Computed values

- CaO3(010) surface [Aea2, No. 41], film thickness 9.1 Å: BEEF-vdW (remark: doubtful: it includes the strain energy of another functional's geometry) surface energy γ 0.61 J m-2
- Pd3CuZn(110) surface [Cmcm, No. 63], film thickness 7.9 Å: DFT-LDA (remark: doubtful: it includes the strain energy of another functional's geometry) surface energy γ 2.08 J m-2
- TiCoSi4(11-20) surface [R-3m, No. 166], film thickness 9.0 Å: optB86b-vdW (remark: doubtful: it includes the strain energy of another functional's geometry) surface energy γ 1.95 J m-2
- BaCa2Mg(110) surface [P4mm, No. 99], film thickness 5.8 Å: r²SCAN+SOC (remark: doubtful: it includes the strain energy of another functional's geometry) surface energy γ 0.44 J m-2
- Cd2ZnSeTe2(100) surface [I-4m2, No. 119], film thickness 6.6 Å: DFT (PBEsol) surface energy γ 0.33 J m-2
- GaAl4P2As3 [I-4m2], (100) surface, 5.9 Å film: DFT (PBEsol) surface energy γ 0.91 J m-2
- Ba3Pd2Ga2(100) surface [Immm, No. 71], film thickness 8.7 Å: PET-MAD-S 1.6 (machine-learned potential) surface energy γ 0.65 J m-2
- ordered Ga1.5Al0.5NAs(010) surface [Cm, No. 8], film thickness 3.5 Å: r²SCAN+SOC (remark: doubtful: it includes the strain energy of another functional's geometry) surface energy γ 0.12 J m-2
- Hg2NbF6(10-10) surface [P-31m, No. 162], film thickness 13.0 Å: hybrid DFT (HSE06) (remark: doubtful: it includes the strain energy of another functional's geometry) surface energy γ 0.08 J m-2
- MgTbNi(110) surface [Cmcm, No. 63], film thickness 10.4 Å: PET-OMat-S (machine-learned potential) surface energy γ 1.09 J m-2
- Cu4Al(101) surface [I4/m, No. 87], film thickness 9.2 Å: EAM (force field) surface energy γ 1.72 J m-2
- BaMg2Bi2(101) surface [I4/mmm, No. 139], film thickness 13.2 Å: DFT (PBEsol) surface energy γ 0.53 J m-2